DFT-PBEsol predicts that Ag6Al (I4/mmm) has an electronic DOS in a window of about ±0.2 eV centered on the Fermi energy of 0.264 states/eV per atom.
DFT-HSE06 predicts that RbLiSnCl6 (P312, trigonal) has a volume of 30.6 Å³/atom.
DFT (LDA) gives beta-Co (1 1 1) (10.0 Å film) a net magnetic moment μ of 1.63 Bohr magnetons per atom.
DFT-PBEsol gives Ni substituting for Pt in Nb6PtAg (Pm-3) (1 in 4) an electronic DOS in a window of about ±0.4 eV centered on the Fermi energy of 1.055 states/eV per atom.